Computed values

formula & space group & system & theory & remark & result \\
\hline
titanium disilicide & #63 & Li interstitial migration, b > c > a & DFT-r2SCAN & - & lithium Bader net charge in the minimum-energy state 0.76 e; Li magnetic moment in the lowest-energy configuration 0 μ_B; defect-induced volume change upon relaxation, lowest-energy state 12.2 Å3; minimum Li-Si distance in the ground state 2.08 Å \\
Ni2Al3 & P-3m1 & Li on Al's site, the lowest of the inequivalent sites & DFT-r2SCAN & - & Bader charge on Li 0.83 e; local magnetic moment on Li 0 μ_B; relaxation volume ΔV$_{rel}$ 0.2 Å3; closest Li-Ni contact 2.44 Å; closest Li-Al contact 2.67 Å \\
Au & Fm-3m & Li migration by the vacancy mechanism, on Au's site, paired with a vacancy of Au & DFT-r2SCAN & - & lithium Bader net charge in the minimum-energy state 0.88 e; Li magnetic moment in the lowest-energy configuration 0 μ_B; defect-induced volume change upon relaxation, lowest-energy state -10.8 Å3; minimum Li-Au distance in the ground state 2.85 Å \\
substitutional Li on the Ti site in amorphous TiB$_2$ & - & averaged over sites & DFT-r2SCAN & a learned potential made the glass & Bader charge of Li 0.85 e; Bader atomic volume of Li 2.9 Å3; magnetic moment of Li 0 μ_B; distance from Li to its nearest neighbor 2.24 Å \\
diamond-cubic Ge & Fd-3m & Si on Ge's site next to interstitial Li, at the measured lattice, charge +1, atom: Li with 9 Ge at 2.53 to 2.85 Å and 1 Si at 2.86 Å, part of the defect & DFT-r2SCAN & - & net Bader charge on Li in the ground state 0.84 e \\
molybdenum & #229 & decohesion at a (100) layer of lithium atoms substituting for molybdenum, Li coverage 2.52 atoms nm⁻² or 1 per 4 primitive 1×1 cells of the plane, no net cell charge, cut through a 1.58 Å interlayer gap, Li embedded in the bulk before separation & DFT-r2SCAN & r2SCAN probably overstates the clean faces' magnetism & Bader charge on Li 0.83 e; closest Li-Mo contact 2.743 Å; dilation normal to the plane of the sheet -0.03 Å \\